Si3Ge (P-4m2) with P on 1.04% of the Si sites (3.8×10²⁰ cm⁻³), ordered alloy, periodic array of neutral dopants, site beside 4 Si, at the undoped r2SCAN lattice, site symmetry -42m / r²SCAN (remark: not checked against measurements; another form is close in energy, and other methods may prefer it) / mean nearest-neighbour distance of phosphorus 2.355 Å / displacement of the P atom from its ideal lattice site 0.00 Å / ⟨d<sub>NN</sub>⟩ of the replaced atom in the pure host 2.362 Å
phosphorus-doped ZnTe (F-43m) with a dopant concentration of 2.8×10²⁰ atoms/cm³ (1.56% of the tellurium replaced), periodic array of neutral dopants, at the undoped r2SCAN+rVV10 lattice, site symmetry -43m / r²SCAN (remark: not checked against measurements) / mean nearest-neighbour distance of phosphorus 2.317 Å / displacement of the P atom from its ideal lattice site 0.00 Å / ⟨d<sub>NN</sub>⟩ of the replaced atom in the pure host 2.633 Å